Simulation summary

Q: What does DFT-r2SCAN give for monoclinic Ti2Nb5Mo4 (space group C2/m)?
A: The shear modulus is 35 GPa and the Young's modulus is 97 GPa.

Q: What does DFT-r2SCAN give for rhombohedral Ba24Nb15O60(SeO4) (space group R3m) (remark: the magnetic order is undecided)?
A: The largest atomic moment is 0.22 μB and the magnetisation is 0.01 T.

Q: What does DFT-HSE06 give for scheelite terbium vanadate (remark: 4f levels left out)?
A: The calculated least direct gap is 4.41 eV.

Task: estimate the DFT-r2SCAN result for Cu4Hg8AuGa3S16 (space group I-4).
Answer: magnetic moment 0.00 μB/atom

Q: What does DFT-r2SCAN give for the (111) surface of Ca3MoO6 (space group P21/c)?
A: The surface energy is 1.03 J/m2.

Q: What does DFT-r2SCAN give for YIn3N4 (space group Cm)?
A: The calculated band gap is 0.67 eV.

Q: What does r²SCAN+rVV10 give for the (411) surface of tetragonal CoNi8 (space group I4/mmm)?
A: The work function is 4.75 eV.

Task: estimate the DFT-HSE06 result for monoclinic La2FeGaO6 (space group P21/c).
Answer: calculated least direct gap 3.44 eV and calculated band gap with spin-orbit coupling 3.43 eV

Q: What does DFT-r2SCAN give for Ba2Ta2O7 (space group Cmcm)?
A: The density is 7.64 g/cm³, the energy above competing phases is 14 meV/atom and the cohesive energy is 6.92 eV/atom.

Task: estimate the DFT-r2SCAN result for orthorhombic Y8B32N (space group Imm2) (spin polarization neglected).
Answer: formation energy -0.59 eV/atom

Q: What does DFT-HSE06 give for rhombohedral Lu16Bi15MoO48 (space group R3)?
A: The calculated band gap is 2.88 eV.

Q: What does G₀W₀@r²SCAN (with r²SCAN's spin-orbit coupling added) give for orthorhombic InGa2N3 (space group Cmc21)?
A: The calculated least direct gap by G0W0 with spin-orbit coupling is 2.28 eV and the calculated excess of the least direct gap over the band gap by G0W0 with spin-orbit coupling is 0.00 eV.

Q: What does DFT-r2SCAN give for a neutral O vacancy in InAlO3 (space group P63/mmc)?
A: The change of the net moment by a vacancy is 0.00 μB.

Task: estimate the DFT-r2SCAN result for cubic ScWTc2 (space group Fm-3m).
Answer: volume 15.6 Å³/atom

Q: What does r²SCAN+rVV10 give for orthorhombic YGe3 (space group Cmcm)?
A: The shear modulus is 60 GPa and the Young's modulus is 145 GPa.

Q: What does r²SCANh give for TlGa15Ge8S8 (space group C2)?
A: The volume is 22.4 Å³/atom.